First-principles data

PET-OMat-S (machine-learned potential) gives Pt₂MnZr (space group I-4m2, tetragonal) an incompressibility of 146 GPa.
PBEsol gives Zn5SSe2Te2 (space group I-4m2) an incompressibility of 61 GPa.
PBEsol gives In₈La₂SrBa₅ (space group I4/mmm, tetragonal) an incompressibility of 32 GPa.
PBEsol gives YLa₄Mg₅ (space group P4/mmm, tetragonal) an incompressibility of 38 GPa.
PBEsol predicts that SnRu₄La₄GeSi₂ (space group I4mm, tetragonal) has an incompressibility of 78 GPa.
SevenNet-0 (machine-learned potential) predicts that Hf₄NO (space group P2₁/c, monoclinic) has an incompressibility of 148 GPa.
PBEsol gives Al₂CuSe₄ (space group I-42m, tetragonal) an incompressibility of 43 GPa.
r²SCAN predicts that PdLa₄PSe₂ (space group P2/m, monoclinic) has an incompressibility of 69 GPa.
PBEsol predicts that Au6Ag5Sn (space group C2/m) has an incompressibility of 138 GPa.
MACE-MPA-0 (machine-learned potential) predicts that CaP2 (space group P21/m) has an incompressibility of 52 GPa.
PBEsol predicts that NiPt₃Co₂ (space group P-3m1, trigonal) has an incompressibility of 252 GPa.
PET-OMAD-S (machine-learned potential) predicts that ZnIr₆La₂ (space group P-3m1, trigonal) has an incompressibility of 144 GPa.